{"formula": "BaSnNb2O8", "sg": "C2/m, monoclinic", "case": "(100) surface plane, film thickness 13.5 Å", "xc": "HSE03", "ionization potential [eV]": 6.7}
{"formula": "WAl5", "sg": "P6_322, hexagonal", "case": "substitutional Zn impurity at the W site, 1/8 substitution", "xc": "r2SCAN meta-GGA", "unit-cell edge length a [angstrom]": 4.864, "unit-cell parameter c [angstrom]": 8.906, "average distance from the dopant site to its 12 nearest neighbors [angstrom]": 2.822, "volumetric strain based on volume per atom [%]": 0.641}
{"formula": "Sc2Zn3Si", "sg": "Fmmm", "case": "neutral Sc vacancy (next to 2 Sc, 2 Si and 10 Zn), 36-atom cell, from the pure elements", "xc": "DFT-LDA", "remark": "doubtful: it includes the strain energy of another functional's geometry", "defect formation enthalpy ΔH_f [eV]": 3.0}
{"formula": "InSbS3", "sg": "C2/m, monoclinic", "xc": "rVV10", "formation enthalpy [eV atom⁻¹]": -0.5}
{"formula": "Mg3IrAu2", "sg": "P4/mmm, tetragonal", "case": "substitutional In impurity at the Mg site (next to 4 Au, 4 Ir and 6 Mg), 1/12 substitution", "xc": "r2SCAN meta-GGA", "remark": "doubtful: the k-mesh, or the interpolation on it, may be too coarse", "electronic DOS in a window of about ±0.4 eV centered on the Fermi energy [states/eV per atom]": 0.258}
{"formula": "Pt2Si3", "sg": "P6_3/mmc, hexagonal", "case": "substitutional Ti impurity at the Si site (4-fold site), 1/18 substitution", "xc": "DFT (PBEsol)", "substitution energy E_sub [eV]": -0.4}
{"formula": "WReSe4", "sg": "Pmmn, orthorhombic", "xc": "HSE06+D3(BJ)", "remark": "doubtful: it includes the strain energy of another functional's geometry", "formation enthalpy [eV atom⁻¹]": -0.4}
{"formula": "TiAuAl", "sg": "I4mm, tetragonal", "case": "(110) surface plane, film thickness 10.4 Å", "xc": "r2SCAN meta-GGA", "γ_surf [J m⁻²]": 1.5}
{"formula": "CdHg2SSe2", "sg": "Cmc21", "case": "(100) surface, 19.2 Å film", "xc": "DFT (PBEsol)", "γ_surf [J m⁻²]": 0.2}
{"formula": "Ti2NbB4", "sg": "Immm, orthorhombic", "case": "(010) surface plane, film thickness 8.1 Å", "xc": "HSE06 hybrid DFT", "electronic DOS in a window of about ±0.2 eV centered on the Fermi energy [states/eV per atom]": 0.282}
{"formula": "SiS2", "sg": "P2_1/c, monoclinic", "case": "substitutional Pt impurity at the Si site, 1/12 substitution", "xc": "rVV10", "substitution energy E_sub [eV]": 3.0}
{"formula": "Nb4SnC2S", "sg": "P-6m2, hexagonal", "xc": "r2SCAN+SOC", "remark": "doubtful: it includes the strain energy of another functional's geometry", "formation enthalpy [eV atom⁻¹]": -0.8}
{"formula": "PtSeTe", "sg": "C2/m, monoclinic", "xc": "r2SCAN+D3(BJ)", "unit-cell edge length a [angstrom]": 12.46, "unit cell dimension b [angstrom]": 3.895, "unit-cell parameter c [angstrom]": 12.41}
{"formula": "Ca4Al3Si", "sg": "Pmm2, orthorhombic", "case": "substitutional As impurity at the Si site, 1/4 substitution", "xc": "DFT-LDA", "remark": "doubtful: it includes the strain energy of another functional's geometry", "substitution energy E_sub [eV]": -1.2}
{"formula": "NbVB", "sg": "I4/mmm, tetragonal", "xc": "r2SCAN meta-GGA", "unit-cell edge length a [angstrom]": 3.319, "unit-cell parameter c [angstrom]": 13.12, "density [g/cm³]": 7.108, "mean nearest-neighbour distance [angstrom]": 2.386, "minimum nearest-neighbour distance [angstrom]": 2.347}
{"formula": "MnFe5Ge3", "sg": "P-31m, trigonal", "xc": "DFT (PBEsol)", "electronic DOS in a window of about ±0.4 eV centered on the Fermi energy [states/eV per atom]": 0.859, "spin polarisation near the Fermi level [%]": 12.42, "largest local spin magnetic moment μ_spin [Bohr magnetons]": 2.612}
{"formula": "Sc6Zn4CdSi", "sg": "Cmmm, orthorhombic", "xc": "HSE06 hybrid DFT", "average volume per atom [A^3/atom]": 19}
{"formula": "ScPbIO6", "sg": "P312, trigonal", "xc": "DFT (PBEsol)", "average volume per atom [A^3/atom]": 15}
{"formula": "Bi2OS2", "sg": "Cmc21", "case": "Sn substituting for Bi (3-fold site), 1 in 12", "xc": "r2SCAN meta-GGA", "substitution energy E_sub [eV]": 0.5}
{"formula": "CoCu4", "case": "slab model of the (0001) surface, ~10 Å slab cut parallel to {111} of the cubic parent structure, with Fe occupying the outermost Cu sites", "xc": "rVV10+SOC", "work function Φ [eV]": 5.5}
{"formula": "L10 CoPt", "sg": "P4/mmm", "case": "In substituting for Pt, 12.5% In", "xc": "r2SCAN meta-GGA", "electronic DOS in a window of about ±0.4 eV centered on the Fermi energy [states/eV per atom]": 0.822, "spin polarisation near the Fermi level [%]": -66.00, "M_tot per cell [Bohr magnetons]": 18.46, "largest local spin magnetic moment μ_spin [Bohr magnetons]": 2.101}
{"formula": "V2CdCl6", "sg": "C2/m, monoclinic", "xc": "DD-r2SCANH", "remark": "not the ground state", "calculated largest gap near E_F [eV]": 4.601, "calculated E_LUMO − E_HOMO [eV]": 4.601, "largest local spin magnetic moment μ_spin [Bohr magnetons]": 2.695}
{"formula": "La2YSb2", "sg": "P4/mbm, tetragonal", "case": "substitutional Sn impurity at the Sb site, 1/16 substitution", "xc": "r2SCAN meta-GGA", "substitution energy E_sub [eV]": 0.8}
{"formula": "Zr2InAl", "sg": "Pmmm", "case": "(110) surface, 10.0 Å film", "xc": "HSE06 hybrid DFT", "calculated band-gap energy [eV]": 0.0}
{"formula": "Ra2Si", "sg": "Fm-3m, cubic", "case": "substitutional Ge impurity at the Si site, 1/8 substitution", "xc": "PET-MAD-S 1.6+D3(BJ) (machine-learned potential)", "substitution energy E_sub [eV]": -0.7}
{"formula": "CuCo2Te4", "sg": "I41/amd", "case": "Sb substituting for Te, 1 in 16", "xc": "OFR2", "electronic DOS in a window of about ±0.4 eV centered on the Fermi energy [states/eV per atom]": 0.403}
{"formula": "Sr2CaMoN4", "sg": "Pmn2_1, orthorhombic", "case": "neutral Ca-on-Sr antisite defect, 32-atom supercell, elemental reference states", "xc": "MS-PBEl", "remark": "doubtful: it includes the strain energy of another functional's geometry", "defect formation enthalpy ΔH_f [eV]": -0.4}
{"formula": "Sc7InN8", "sg": "Pmmm", "case": "neutral In-on-Sc antisite (site 1 of 4), 32-atom cell, from the pure elements", "xc": "MACE-MPA-0 (machine-learned potential)", "defect formation enthalpy ΔH_f [eV]": 4.5}
{"formula": "K2PbSn2Se4", "sg": "C2/m, monoclinic", "case": "(010) surface plane, film thickness 4.2 Å", "xc": "HSE06 hybrid DFT", "conduction band minimum below the vacuum level [eV]": 3.3}
{"formula": "FrLuS2", "case": "(11-20) film, about 8 Å thick (on the ordered crystal's own axes), with Cs for the outermost Fr", "xc": "DFT (PBEsol)", "conduction band minimum below the vacuum level [eV]": 1.9}
{"formula": "BiSb5SeTe8", "sg": "P1, triclinic", "case": "neutral Te vacancy defect (site 8 of 8), 30-atom supercell", "xc": "SCAN+rVV10", "calculated E_LUMO − E_HOMO [eV]": 0.139}
{"formula": "Al4N3P", "sg": "Pm", "case": "neutral F interstitial, 32-atom cell", "xc": "HSE06 hybrid DFT", "calculated E_LUMO − E_HOMO [eV]": 0.000}